First-principles data

- NbPd2 in Immm, at 12 GPa: HSE12s volume 14.6 Å³ per atom
- ordered Mg3Pd4Sb0.5As0.5 in P2/m, monoclinic, +1% (001) biaxial strain: PET-MAD-S 1.6 (machine-learned potential) volume 16.3 Å³ per atom
- ordered Cd0.2Hg0.2Zn0.6Te in R3m, rhombohedral: DFT (PBEsol) volume 30.5 Å³ per atom
- barium gold hafnium telluride (BaAu2HfTe4) in I222, orthorhombic: r2SCAN meta-GGA volume 35.1 Å³ per atom